According to DFT-r2SCAN, Al4RhSrSi2 (space group P4/mmm) has an incompressibility of 96 GPa.